DFT results

HSE06 ΔSCF on r2SCAN+rVV10 geometries gives a Zr atom (in C2H6NZr; bonded to N, and to 4 O of the surface) of the adsorbed product of the step O-H* + (O)2Zr(NMe2)2* → (O)3Zr(NMe2)* + HNMe2 (earlier: Zr(NMe2)4 binds at O-H and loses NMe2 as HNMe2, then the grafted group loses NMe2 as HNMe2 to another O-H) on hydroxylated m-ZrO2(-111) slab with 4.5 bridge-bonded OH per nm² of surface (adsorption density 0.75 nm⁻²) (remark: its lab check passed, but had no case like this; its calibration, in a metal, may not carry over; the product may have lower forms; less sure for a transition metal in a compound) a core-level Zr 3d5/2 binding energy (from the vacuum level of the adsorbate-free surface, calibrated to one measured line) of 184.97 eV.